| formula | space group | theory | result |
|---|---|---|---|
| monoclinic MnAsSe | #14 | r²SCAN | average Bader charge of Mn 1.05 e; average Bader charge of As -0.34 e; average Bader charge of Se -0.71 e |
| tetragonal IrNi<sub>3</sub>Hf<sub>2</sub>Si<sub>4</sub> | #115 | r²SCAN | average Bader charge of Hf 1.77 e; average Bader charge of Ni -0.98 e; average Bader charge of Ir -2.14 e; average Bader charge of Si 0.38 e |
| Ba2CuZn6Al | R-3m | r²SCAN | average Bader charge of Ba 1.18 e; average Bader charge of Cu -0.51 e; average Bader charge of Zn -0.36 e; average Bader charge of Al 0.27 e |
| orthorhombic ZnCoFe<sub>14</sub> | #65 | r²SCAN | average Bader charge of Fe 0.03 e; average Bader charge of Co -0.27 e; average Bader charge of Zn -0.11 e |
| MgPtAuZn | F-43m | r²SCAN | average Bader charge of Mg 1.64 e; average Bader charge of Pt -1.27 e; average Bader charge of Au -0.94 e; average Bader charge of Zn 0.57 e |
| triclinic C<sub>12</sub>H<sub>12</sub>AgCuN<sub>3</sub>O<sub>7</sub> | #2 | r2SCAN+rVV10 | average Bader charge of Ag 0.74 e; average Bader charge of Cu 1.26 e; average Bader charge of C 0.45 e; average Bader charge of O -0.93 e; average Bader charge of N -0.60 e; average Bader charge of H 0.08 e |
| tetragonal AmAl<sub>2</sub>AcO<sub>6</sub> | #138 | r²SCAN | average Bader charge of Al 2.59 e; average Bader charge of Ac 2.27 e; average Bader charge of Am 2.08 e; average Bader charge of O -1.59 e |
| monoclinic PtRh<sub>2</sub>Co<sub>8</sub> | #12 | r²SCAN | average Bader charge of Co 0.23 e; average Bader charge of Rh -0.47 e; average Bader charge of Pt -0.95 e |
| RbAgMgSe2 | Cmme | r2SCAN+rVV10 | average Bader charge of Rb 0.83 e; average Bader charge of Ag 0.14 e; average Bader charge of Mg 1.64 e; average Bader charge of Se -1.30 e |
| triclinic C<sub>2</sub>H<sub>20</sub>CdN<sub>6</sub>O<sub>12</sub>S<sub>2</sub> | #2 | r2SCAN+rVV10 | average Bader charge of Cd 1.47 e; average Bader charge of C 1.84 e; average Bader charge of O -1.37 e; average Bader charge of N -1.32 e; average Bader charge of H 0.55 e; average Bader charge of S 4.07 e |
| tetragonal Rh<sub>2</sub>MnMgC | #123 | r²SCAN | average Bader charge of Mg 1.60 e; average Bader charge of Mn 0.67 e; average Bader charge of Rh -0.60 e; average Bader charge of C -1.06 e |
| orthorhombic In<sub>2</sub>Se | #63 | r2SCAN+rVV10 | average Bader charge of In 0.48 e; average Bader charge of Se -0.96 e |
| tetragonal ZnYAsO | #129 | r²SCAN | average Bader charge of Y 2.15 e; average Bader charge of Zn 0.52 e; average Bader charge of As -1.24 e; average Bader charge of O -1.43 e |
| monoclinic Ga<sub>5</sub>Zn<sub>2</sub>Ag<sub>5</sub> | #12 | r²SCAN | average Bader charge of Ag -0.22 e; average Bader charge of Zn 0.19 e; average Bader charge of Ga 0.14 e |
| Ni2(SO4)3 | R-3 | r2SCAN+U | average Bader charge of Ni 1.56 e; average Bader charge of S 4.11 e; average Bader charge of O -1.29 e |
| orthorhombic Fe<sub>14</sub>CrV | #65 | r²SCAN | average Bader charge of V 0.84 e; average Bader charge of Cr 0.44 e; average Bader charge of Fe -0.09 e |